r2SCAN+rVV10 run on Im-3m W(110) on I4/mmm Hf3Te2(001) finished: work of separation (WoS) = 1.44 J m-2, smallest cross-interface atomic separation = 2.73 angstrom, contact potential difference Φ(W) − Φ(Hf3Te2) = 0.988 eV
r2SCAN+rVV10 run on Pnma Co2Si(100) on P-1 Mg2V2O7(001) (remark: this method failed a lab check: work of separation) finished: work of separation (WoS) = 1.67 J m-2
r2SCAN+rVV10 run on P63/mmc TiSe(10-10) on Fm-3m CaF2(111) finished: smallest cross-interface atomic separation = 2.01 angstrom, interface dipole potential = 1.29 eV
r2SCAN+rVV10 with HSE06 band edges run on CdTe(110) covered by NdCuS2(001) (remark: 4f levels left out) finished: valence band offset of NdCuS2 with respect to CdTe = -0.0654 eV, conduction band offset of NdCuS2 with respect to CdTe = 0.714 eV
r2SCAN+rVV10 with HSE06 band edges run on Si(110) covered by monoclinic Al2O3(100) finished: valence band offset of Al2O3 with respect to Si = -2.28 eV, conduction band offset of Al2O3 with respect to Si = 3.24 eV; vs experimental value: the interface of Si with Al2O3: valence band offset = 2.9 eV (Si's edge is the higher, film, on Si); the interface of Si with Al2O3 (amorphous): conduction band offset = 2.2 eV (Al2O3's edge is the higher, film)
r2SCAN+rVV10 run on PrMg(111)/YB6(111) interface finished: work of separation (WoS) = 2.34 J m-2, smallest cross-interface atomic separation = 2.72 angstrom, contact potential difference Φ(PrMg) − Φ(YB6) = -1.54 eV
HSE06 + spin-orbit coupling run on InGaAs (37.5% In)/InGaP (37.5% In) heterojunction, strained to GaAs (110) finished: conduction band offset of In0.375Ga0.625P with respect to In0.375Ga0.625As = 0.437 eV, valence band offset of In0.375Ga0.625As with respect to In0.375Ga0.625P = 0.627 eV, calculated Eg(In0.375Ga0.625As) = 0.871 eV, calculated Eg(In0.375Ga0.625P) = 1.93 eV
r2SCAN+rVV10 run on Rh(100)/WC(10-10) interface, coincidence cell 2 finished: work of separation (WoS) = 5.16 J m-2, smallest cross-interface atomic separation = 1.97 angstrom, contact potential difference Φ(Rh) − Φ(WC) = -0.319 eV
r²SCAN run on TaV2C (tantalum vanadium carbide) (Cmcm) finished: theoretical density = 10.39 g cm⁻³, formation energy with respect to competing phases = 51 meV per atom, cohesive energy of the solid = 6.64 eV atom⁻¹, DOS(EF) = 0.36 per eV per atom
r2SCAN+rVV10 with HSE06 band edges run on HfH2(101) contact to AgAlTe2(110) (remark: this method failed a lab check: a barrier's change between two metals on one substrate) finished: Schottky barrier height for electrons = 0.956 eV, Schottky barrier height for holes = 1.01 eV
r2SCAN+rVV10 run on SnO(001)/Si(110) interface, coincidence cell 3 finished: work of separation (WoS) = 0.927 J m-2, smallest cross-interface atomic separation = 2.60 angstrom, interface dipole potential = -0.842 eV
r2SCAN+rVV10 run on TiSi(001)/cubic CdSe(110) interface (remark: this method failed a lab check: work of separation) finished: work of separation (WoS) = 1.06 J m-2